Computed values

Calculations on tetragonal AgCuIn$_2$Te$_4$ in No. 121 (under biaxial strain of -1% in the (001) plane) with PBEsol yield a lowest optical phonon frequency at Γ (imaginary shown as negative) of 36.05 cm^-1.
With HSE06, we obtain for baddeleyite-type titanium dioxide in No. 14 (+3% biaxial (001) strain at constant perpendicular cell length) a lowest optical phonon frequency at Γ (imaginary shown as negative) of 111.1 cm^-1.